First-principles data

According to PBEsol on r2SCAN+rVV10 geometries, perovskite CaTiO3 with 1 Zn for Ti and 1 O vacancy in 8 formula units (lowest arrangement found, stress-free, space group P1, pseudocubic axes a ≤ b ≤ c) (remark: this method missed its lab check) has an ion-clamped dielectric constant in the a direction of 5.81, an ε∞ along b of 5.68 and a high-frequency dielectric constant along c of 5.82.
At the optB88-vdW on rev-vdW-DF2 geometries level, an ordered monolayer of the phosphonic acid C7H9O3P (R-PO(OH)2 → RPO3H* + H*, R = benzyl, H* on a surface anion) on clean rutile TiO2(110) (3.49 molecules per nm², 2 per cell) (remark: not checked against measurements; sensitive to the slab's thickness; protons moved, so the layer isn't quite the equation's product) shows a reaction energy per molecule relative to the uncoated surface and gas-phase molecules (negative = favorable) of -2.96 eV.
At the HSE06-D3(BJ)//r2SCAN+rVV10 level, the etch step (*NH)3SiF + HF(g) + HF(g) → (*NH)2SiF2 + *NH2 + HF(g) (HF breaking the Si-N back bond, with a second HF as the proton's relay; NH in place of three of the site's O neighbours) on α-cristobalite SiO2(101) with 4.9 single silanols per nm² (1.63 nm² cell) (remark: r2SCAN+rVV10 missed its lab check on barriers; a better way to the gas may need less; a higher saddle may lie on the way; the saddle covers only a later part of the step) shows an overall barrier height with desorption, max(Ej − Ei) for state j after state i of 0.67 eV.
At the BEEF-vdW on rev-vdW-DF2 geometries level, an ordered monolayer of the carboxylic acid C7H6O2 (R-COOH → RCOO* + ½ H2, R = phenyl) on bare Ir(111) (5.24 molecules per nm², 2 per cell) (remark: not checked against measurements; a thicker slab probably binds a little more strongly) shows a reaction energy per molecule relative to the uncoated surface and gas-phase molecules (negative = favorable) of -0.53 eV.
According to DFT-HSE06, cobalt replacing magnesium in magnesium oxide MgO [#225] (charge -1, spin 1, about Oh symmetry, nucleus: Co with 6 O at 2.21 Å, part of the defect and with the most spin) (remark: not checked against measurements) has a ⁵⁹Co nuclear quadrupole coupling constant of 0.00 MHz.
According to DD-PBE0 on HSE06 geometries, a magnesium–tantalum defect pair (Mg_Hf–Ta_Hf) in hafnium zirconium oxide HfZrO4 [#7] (polar orthorhombic phase, Hf and Zr in alternate (001) planes, charge -2, spin 1/2, about C1 symmetry, nucleus: Zr with 7 O at 2.04 to 2.27 Å, 3.41 Å from the atom with the most spin) (remark: not checked against measurements) has a quadrupole interaction constant eQV_zz/h for zirconium-91 of -20.0 MHz.
At the LAK on r2SCAN geometries level, a Ga atom (bonded to 5 O; 3.53 Å from the defect) at interstitial H (charge -1; as a hydroxyl; nearest metals Ga at 2.3 Å, Zn at 2.5 Å, In at 2.6 Å, In at 2.8 Å and Zn at 2.8 Å) in In-Ga-Zn oxide (amorphous, 3:1:2 metal atomic ratio) (remark: such values missed their lab check; a learned potential made the glass; it may ionize in a larger cell; metals trap two of the electrons, and in HSE06 such forms are almost never as stable as charge +1; the sign means little, as η is near 1) shows a quadrupole interaction constant C_Q of the ⁷¹Ga nucleus of -9.8 MHz.
At the binary-encounter-Bethe (BEB) theory on G0W0 levels//ωB97X-D3(BJ) level, gaseous SiH3(NCO) (name: (isocyanato)silane) (remark: not checked against measurements) shows a 12 eV total electron ionisation (EI) cross-section of 0.0882 Å², a 15 eV total electron ionisation (EI) cross-section of 0.766 Å², a 20 eV total electron ionisation (EI) cross-section of 2.59 Å², a 30 eV total electron ionisation (EI) cross-section of 5.50 Å², a 50 eV total electron ionisation (EI) cross-section of 7.98 Å² and a 70 eV total electron ionisation (EI) cross-section of 8.61 Å².
According to DFT-HSE06, Ga on In's site next to a vacancy of In in bixbyite In2O3 [Ia-3] (on the In site with 6 O neighbours at a mean 2.19 Å and the In site with 6 O neighbours at a mean 2.19 Å, net spin 1 μB at charge 0 and 0 μB at charge -1) (remark: a lower electronic state was found; the host also self-traps holes; such barriers missed their lab check, and real ones can be far lower) has a hole capture barrier from Marcus theory (initial charge state -1) of 0.11 eV.
At the rev-vdW-DF2 level, an adlayer of Cp on Si-terminated Mo5Si3(110) (1.68 nm² cell) (remark: not checked against measurements) shows a mean formation energy per adsorbate at 4.2 per nm², against CH4(g) and H2(g) of 5.48 eV, a mean formation energy per adsorbate at 4.8 per nm², against CH4(g) and H2(g) of 5.73 eV and a mean formation energy per adsorbate at 6.0 per nm², against CH4(g) and H2(g) of 6.11 eV.
According to LDA on r2SCAN+rVV10 geometries, a 6-cation-layer (100) free-standing slab of ZnO in the body-centred tetragonal (P42/mnm) phase (indexed on a 5.5 × 5.5 × 3.3 Å cell, 2×1 cell, with 2 HF taken up on each face per 36 Å² cell) (remark: not checked against measurements) has a surface formation energy (mean of both faces, relative to the crystal and free HF at 0 K) of -0.36 J m-2, a formation energy from bulk wurtzite (P63mc) and free HF molecules at 0 K of 6.1 meV per cation, a bulk energy of the source polymorph relative to wurtzite (P63mc) of 73.0 meV per cation and a ΔE per adsorbed HF with respect to the clean film (negative when adsorption is favored) of -1.271 eV.
At the RPBE//r2SCAN+rVV10 level, β-phase Si3N4(10-10) with 4.5 nm⁻² NH2 and 4.5 nm⁻² NH, with 1.5 nm⁻² NH2 exchanged for F (1.32 nm² cell) shows a vacuum level shift relative to the unmodified surface, referenced to the electrostatic potential deep in the slab of 0.39 eV.
According to rev-vdW-DF2, the SiH3SiHSiH3–H bond-breaking step Si3H8* → SiH3SiHSiH3* + H* on Si-terminated Mo3Si(110) with 3.7 N(CH3)2 nm⁻² preadsorbed (1.35 nm² cell) (remark: this method missed its lab check on clean surfaces' barriers; the layer rearranges into a higher form than its reference, and a lower one may exist; an adsorbate has partly split; the search may have missed a lower arrangement of the layer) has an energy barrier for the surface reaction from the adsorbed initial state of 0.10 eV and an Ea,rev (from separately adsorbed products) of 0.60 eV.
According to r2SCAN on r2SCAN+rVV10 geometries, a W atom (in Cl4W; bonded to 4 Cl, and to 3 Rh of the surface) of the adsorbed product of the step WCl5 → WCl4* + Cl* on bare Rh(111) (coverage 1.01 per nm²) (remark: the product may have lower forms) has a ground-state Bader charge of W of 1.72 e, a Bader charge on core-ionised W, counting the hole's positive charge of 1.25 e and a core-hole-induced increase in the adsorbate's Bader electron count (overestimates CT) of 1.28.
According to r2SCAN+rVV10, the reaction Si2H6(g) → SiH3* + SiH3* (dissociative adsorption; SiH3 goes to the Ga atom and SiH3 to the P atom) at the two atoms of one dimer (bare Ga and bare P) on clean GaP(001)-2×4 mixed-dimer model (2.36 nm² cell) (remark: the path's product lies well above the lowest; charges from the smooth valence density) has a total Bader charge of the atoms that came from the gas, with the products adsorbed of 0.15 e.
At the HSE06 on r2SCAN geometries level, an O atom (bonded to 3 In and 1 Ga; 3.44 Å from the defect) at an O vacancy (charge +2; the missing O was bonded to 3 In and 1 Ga; nearest metals In at 2.1 Å, Ga at 2.4 Å, In at 2.5 Å, In at 2.7 Å and Ga at 3.3 Å) in amorphous InGaO_x (In/Ga = 3/1) (remark: such values missed their lab check; a learned potential made the glass) shows a ¹⁷O quadrupole coupling constant (C_Q) of 3.57 MHz.
According to harmonic transition-state theory on r2SCAN+rVV10//rev-vdW-DF2, the reaction TiCpCl3* + H* → TiCpCl2* + HCl* on Al-terminated γ-TiAl(110) precovered with 6.6 H per nm² (1.37 nm² cell) (remark: the same calculation in rev-vdW-DF2 missed its lab check on clean surfaces' barriers; the energy of spin polarization is rev-vdW-DF2's; the layer rearranges into a lower form than its reference; the layer has a lower arrangement that the search missed; the path's real top is probably higher; only an estimate, as no saddle converged; the slab's lower magnetic state isn't used; may be too fast, as any rise to the separated fragments isn't counted) has a log10(kf/s⁻¹) at 200 °C, per site at unit coverages of -1.5, a log10(kf/s⁻¹) at 300 °C, per site at unit coverages of 1.4 and a log10(kf/s⁻¹) at 400 °C, per site at unit coverages of 3.4.
According to r2SCAN+rVV10//rev-vdW-DF2, Cu(hfac) adsorbed on Al/Cu-terminated θ-CuAl2(101) (hfac: hexafluoroacetylacetonate) (remark: the same calculation in rev-vdW-DF2 missed its lab check) has a ΔE_form, energy zero set by solid Cu and H2O, CH4, HF and H2 gases of 8.08 eV.
At the DFT-HSE06 level, a missing arsenic atom in zinc-blende AlAs [#216] (net spin 0 μB at charge +3 and 1 μB at charge +2) (remark: one charge is never the lowest (negative U); such values missed their lab check) shows a free-to-bound emission linewidth at 0 K (electron capture in charge state +3) of 0.16 eV.
At the HSE06 + transition-state theory with r2SCAN prefactors level, interstitial H in amorphous In-Ga-Zn oxide (In:Ga:Zn = 1:1:4) (156-atom sample no. 4) (remark: a learned potential made the glass; the activation energy is too high, to judge by measurements) shows a log10 of the defect diffusivity in cm²/s, charge +1, 100 °C of -14.2, a log10 of the defect diffusivity in cm²/s, charge +1, 200 °C of -11.6 and a log10 of the defect diffusivity in cm²/s, charge +1, 300 °C of -10.0.
According to r2SCAN on HSE06 geometries, substitutional gold in diamond (C) (charge +2, spin 1/2, about C3v symmetry, nucleus: C with 4 C at 1.52 to 1.55 Å, 2.25 Å from the atom with the most spin, mean of 3 alike) (remark: in a test radical the isotropic part was over 25% off the all-electron value) has an isotropic HFCC for ¹³C of 35.4 MHz and a dipolar ¹³C hyperfine coupling constant T (A∥ = a_iso + 2T) of 4.98 MHz.
According to r2SCAN on r2SCAN+rVV10 geometries, the reaction Sn-O + H2 → Sn-H + H-O of one molecule with one Sn-O bond in non-crystalline SnO2 (at one 2.03 Å bond picked as typical, with the attacked Sn bonded to 6 O, and the leaving O to 3 Sn at angles of 107° and 127° to the bond) (remark: not checked against measurements; a learned potential made the glass; the search is unsure in glasses with a metal) has a pre-reaction complex (PRC) formation energy from the free gas molecule and the empty glass host of 0.48 eV.
At the ωB97M-V/SMD//B3LYP-D4 level, the Si(OH)3-NHSi(OH)3 + 2 HF reaction in water (Si–N cleavage, silicon nitride cluster model) (3 further explicit waters, etchant at 1 mol/L, its parts already together, associative path) (remark: this method missed its lab check; ωB97M-V's Si-N barriers are far below those from measured etch rates) shows a gas-phase electronic energy term in the Gibbs free energy barrier ΔG‡ at 25 °C of -60.0 kJ mol⁻¹, a continuum solvation contribution to the Gibbs energy of activation at 25 °C of 21.5 kJ mol⁻¹, a ZPE contribution to ΔG‡ at 25 °C of 14.1 kJ mol⁻¹, a thermal enthalpy part of the Gibbs energy barrier at 25 °C of -4.2 kJ mol⁻¹ and an entropy correction (-TΔS) to the Gibbs activation energy at 25 °C of 64.3 kJ mol⁻¹.
At the ωB97X-D3(BJ) level, an intermediate of the gas-phase reaction RuCp2 + Si(NH2)(OSiH3)3 → Ru(NH2)Cp + Si(OSiH3)3(cyclo[CHCHCHCHCH]) (singlet, with both the old and the new bonds; second reactant: a molecular model of an amino group on oxide; surface modeled: silicon oxynitride) shows a r_Ru–C (bond cleaved in the reaction) of 2.14 Å, a Mayer bond order of the reaction's scissile Ru–C bond of 2.35, a r_Si–N (bond cleaved in the reaction) of 1.94 Å, a Mayer bond order of the reaction's scissile Si–N bond of 0.86, a d(Ru–N) for the bond formed by the reaction of 2.11 Å and a bond order (Mayer) of the Ru–N bond formed on going from reactants to products of 0.63.